DFT results

r²SCAN+rVV10 gives iridium replacing gallium (Ir_Ga) in GaAlSb₂ [P4̄m2] (chemically ordered alloy) (remark: this charge state isn't settled) a r_min(Ir–Sb), charge state q = 0 of 2.55 Å, a Δr(Ir) from the lattice site, q = 0 of 0.21 Å, a r_min(Ir–Sb), charge state q = -1 of 2.55 Å and a Δr(Ir) from the lattice site, q = -1 of 0.17 Å.